First-principles data

| Crystal | Space group | System | Theory | Remark | Result |
|---|---|---|---|---|---|
| MnAu2Zn | - | (110) thin film, around 9 angstroms thick, outermost gold swapped out for silver | DFT-r2SCAN | - | magnetic moment 1.1 μB per atom |
| GaAl4P2As3 | I-4m2 | neutral As vacancy (site 2 of 2), 50-atom cell | DFT-PBEsol | - | total spin moment per cell 0.999 μ_B; max. atomic spin moment ms 0.063 μ_B |
| HfNiGe2(100) surface | Pmn21, #31 | t_film = 3.9 Å | r2SCAN+rVV10 | - | work function 5.0 eV |
| In2CrTeO8(010) surface | Cmmm, #65 | t_film = 3.4 Å | MS0 | - | magnetic moment 0.2 μB per atom |
| La3Pt9ZnB2 | P-3m1, #164 | nitrogen incorporated on the boron sublattice (N_B), substituted fraction x = 1/4 | DFT-r2SCAN | - | electronic DOS in a window of about ±0.4 eV centered on the Fermi energy 0.240 states/eV per atom |
| corundum-type V2O3(11-20) surface | R-3c, #167 | t_film = 7.2 Å | DFT-r2SCAN | doubtful | electronic DOS in a window of about ±0.2 eV centered on the Fermi energy 0.331 states/eV per atom; degree of spin polarisation around EF 61.68 %; max. atomic spin moment ms 1.645 μ_B |
| Li2BeSiTe4 | I-4 | Al substituting for Be, 1 in 4 | DFT-r2SCAN | - | ΔE_sub 0.8 eV |
| ordered InP0.8Sb0.2 | Imm2, #44 | - | MACE-MPA-0 (machine-learned potential) | - | volume per atom 28 A^3/atom |
| Be2SnGeP4 | I-4 | Si substituting for Ge, 1 in 4 | SCAN | doubtful: it includes the strain energy of another functional's geometry | ΔE_sub -0.5 eV |
| Hf5C3Si2 | C2/m, #12 | - | DFT-r2SCAN | - | a-axis lattice constant 5.683 angstrom; b lattice parameter 3.281 angstrom; c-axis lattice parameter 16.04 angstrom |
| β-Pt2Si | - | germanium incorporated on the silicon sublattice (Ge_Si) (site 1 of 2), with 11.1% germanium | DFT-r2SCAN | doubtful: the cells may differ in a second way, such as a distortion that only some of them made, so their differences needn't come from the stated change | electronic DOS in a window of about ±0.4 eV centered on the Fermi energy 0.168 states/eV per atom |
| Eu2CN2Cl2(100) surface | C2/m, #12 | t_film = 9.4 Å | DFT-r2SCAN | - | VBM depth below vacuum 1.8 eV |
| BaPd2P | I41/amd | neutral O interstitial, 32-atom cell | DFT-PBEsol | - | electronic DOS in a window of about ±0.4 eV centered on the Fermi energy 0.355 states/eV per atom |
| Mn5Fe2Ni3 | P4/mmm, #123 | - | DFT-HSE06 | doubtful: the run may have ended in a false, metastable or unconverged electronic or spin state | electronic DOS in a window of about ±0.2 eV centered on the Fermi energy 0.199 states/eV per atom; degree of spin polarisation around EF 99.98 %; max. atomic spin moment ms 3.939 μ_B |
| Cd6SSe5 | Cmmm | (010) surface, 16.8 Å film | DFT-HSE06 | - | EA 5.0 eV |
| CdZn3Se4 | Amm2 | Br substituting for Se (next to 2 Cd and 2 Zn), 1 in 16 | DFT-PBEsol | - | ΔE_sub 0.9 eV |